transition-state theory on r²SCAN+rVV10 run on clean (0001) surface of ruthenium, reaction HfCp(NMe2)3 → Hf(C5H5)(NMe2)2* + NMe2* (HfCp(NMe2)3 = (cyclopentadienyl)tris(dimethylamido)hafnium) at a full inhibitor layer of isopropanol (bound by iPrOH → C3H7O* + ½ H2; 3.8 per nm²), supercell area 1.57 nm², p_gas = 10 Pa (remark: not checked against measurements; from a constrained structure, not a true saddle; the inhibitors move aside, over an unknown barrier; with estimated vibrations) finished: log10 of the prefactor of the reaction from the adsorbed state in s⁻¹ at 250 °C = 8.4, log k (base 10, k in s⁻¹) for the surface reaction from the adsorbed state at 250 °C = -13.9
transition-state theory on r²SCAN+rVV10 run on amorphous Al2O3 with 7.2 OH per nm², reaction Si(nPr)Cl3 → Si(nPr)Cl2* + Cl* (Si(nPr)Cl3 = trichloro(propyl)silane), 1.11 nm² cell, gas at 10 Pa (remark: this method missed its lab check on sticking probabilities; includes a surface proton's move; one patch of a glass that a learned potential made; the slab has a lower form; with estimated vibrations) finished: log10 of the prefactor of the reaction from the adsorbed state in s⁻¹ at 250 °C = 12.5, log k (base 10, k in s⁻¹) for the surface reaction from the adsorbed state at 250 °C = 4.3
transition-state theory on r²SCAN+rVV10 run on bare W(110), reaction [S]* + AlCl3 → Cl* + [S]AlCl2* at a full inhibitor layer of butanethiol (bound by BuSH → C4H9* + S* + ½ H2; 2.7 per nm²), 1.48 nm² cell, gas at 10 Pa (remark: not checked against measurements; an unconfirmed saddle; with estimated vibrations) finished: log10 of the prefactor of the reaction from the adsorbed state in s⁻¹ at 250 °C = 13.1, log k (base 10, k in s⁻¹) for the surface reaction from the adsorbed state at 250 °C = -3.1
transition-state theory on r²SCAN+rVV10 run on amorphous HfO2 with 6.7 OH per nm², reaction Hf(NMe2)4 → HfC8H24N4(H)* (in which the surface's O-H bond parts, with what it took from the surface in brackets; Hf(NMe2)4 = tetrakis(dimethylamido)hafnium) at a full inhibitor layer of 3-hexyne (bound by hexyne + H* → C6H11*; 2.5 per nm²), less one molecule per cell,, 1.19 nm² cell, gas at 10 Pa (remark: not checked against measurements; an unconfirmed saddle; one patch of a glass that a learned potential made; with estimated vibrations) finished: log10 of the prefactor of the reaction from the adsorbed state in s⁻¹ at 250 °C = 9.9, log k (base 10, k in s⁻¹) for the surface reaction from the adsorbed state at 250 °C = 9.7
transition-state theory on r²SCAN+rVV10 run on a-Si3N4 with 4.3 NH2/nm² and 4.3 NH/nm², reaction N-H* + HfCp(NMe2)3 → N-Hf(C5H5)(NMe2)2* + HNMe2 (HfCp(NMe2)3 = (cyclopentadienyl)tris(dimethylamido)hafnium) at a full inhibitor layer of butylamine (bound by BuNH2 → C4H11N*; 1.7 per nm²), less one molecule per cell,, supercell area 1.16 nm², p_gas = 10 Pa (remark: not checked against measurements; its edge-sharing tetrahedra may be unusually reactive; one patch of a glass that a learned potential made; the slab has a lower form; with estimated vibrations) finished: log10 of the prefactor of the reaction from the adsorbed state in s⁻¹ at 250 °C = 10.4, log k (base 10, k in s⁻¹) for the surface reaction from the adsorbed state at 250 °C = 1.5
transition-state theory on r²SCAN+rVV10 run on non-crystalline SiO2 with 4.1 surface OH groups per square nanometer, reaction O-H* + HfCl4 → O-HfCl3* + HCl at a full inhibitor layer of butylphosphonic acid (bound by BuPO3H2 + OH* → PC4H10O3* + H2O; 3.4 per nm²), less one molecule per cell,, supercell area 1.45 nm², p_gas = 10 Pa (remark: not checked against measurements; one patch of a glass that a learned potential made; the slab has a lower form; with estimated vibrations) finished: log10 of the prefactor of the reaction from the adsorbed state in s⁻¹ at 250 °C = 13.1, log k (base 10, k in s⁻¹) for the surface reaction from the adsorbed state at 250 °C = 0.7
transition-state theory on r²SCAN+rVV10 run on clean (111) surface of copper, reaction [C12H28NSi]* + HfCl4 → Cl* + [C12H28NSi]HfCl3* at a full inhibitor layer of (dimethylamino)dimethyl(octyl)silane (bound by SiMe2(nOct)(NMe2) → SiC12H28N* + ½ H2; 1.3 per nm²), supercell area 1.48 nm², p_gas = 10 Pa (remark: not checked against measurements; with estimated vibrations) finished: log10 of the prefactor of the reaction from the adsorbed state in s⁻¹ at 250 °C = 13.6, log k (base 10, k in s⁻¹) for the surface reaction from the adsorbed state at 250 °C = 2.4